DFT results

V_O + H near the interface of a-La$_{2}$O$_{3}$ on a-SiO$_{2}$, 1.8 Å into the amorphous La2O3 from interface 1
functional: HSE06
remark: one site in one model; shallow levels aren't counted; the passivant doesn't stay bonded at the defect; includes a wider rearrangement of the stack
stable charge with the Fermi level at the VBM of amorphous La2O3: 3 e
stable charge with the Fermi level at the CBM of amorphous La2O3: -1 e